First-principles data

Within DFT-PBE, rhombohedral Pb4S2SeTe [R3m, rhombohedral] is found to have a ΔE_f of -0.51 eV per atom.

Within DFT-PBE, a sheet of Ga3Se2S [Cm] (1 layer) (remark: doubtful: it includes the strain energy of another functional's geometry) is found to have a ΔE_f of -0.60 eV per atom.

cubic SrCaCrReO6 [F-43m, cubic] was studied in PW91 (remark: doubtful: it includes the strain energy of another functional's geometry), where its ΔE_f equals -2.43 eV per atom.

Within DFT-PBEsol, tetragonal CsSnIBr2 [P4/mmm, tetragonal] is found to have a ΔE_f of -1.27 eV per atom.